Calculated properties

Formula, Space group, Functional, Bandgap of the input band structure (HSE06 with SOC) [eV]
Cd4ZnTe5, R3m, r2SCAN's bands fitted to HSE06's (with spin-orbit coupling), 1.39